gas-phase dissociative ionization e⁻ + ScCl3(NHMe2) → ScCl2(NHMe2) + Cl⁺ + 2 e⁻
functional: ωB97M-V//ωB97X-D3(BJ)
remark: not checked against measurements
thermodynamic energy threshold E_thr at 0 K: 18.31 eV

the gas-phase ion-pair formation e⁻ + SiHMeCl2 → SiHMeCl⁺ + Cl⁻ + e⁻
functional: CCSD(T)//ωB97X-D3(BJ)
remark: not checked against measurements
thermodynamic energy threshold E_thr at 0 K: 8.55 eV

gas-phase dissociative electron attachment e⁻ + SiH(NHtBu)2 → SiH(NHtBu) + NHtBu⁻
functional: PBE0-D3(BJ)//ωB97X-D3(BJ)
remark: not checked against measurements
thermodynamic energy threshold E_thr at 0 K: 1.92 eV

dissociative electron attachment to gas-phase ZnCl(OSiH₃) forming SiH₃O⁻ and ZnCl
functional: ωB97M-V//ωB97X-D3(BJ)
remark: not checked against measurements
thermodynamic energy threshold E_thr at 0 K: 1.18 eV